We ran r2SCAN on CaGeSiO<sub>5</sub> (space group #15) and found that its field gradient Vzz (Ca) is 5.69 ×10²¹ V/m², its field gradient's asymmetry (Ca) is 0.51, its quadrupole coupling size (Ca) is 5.62 MHz, its highest NQR line (Ca) is 1.17 MHz, its field gradient Vzz (Ge) is -12.4 ×10²¹ V/m² and its field gradient's asymmetry (Ge) is 0.17.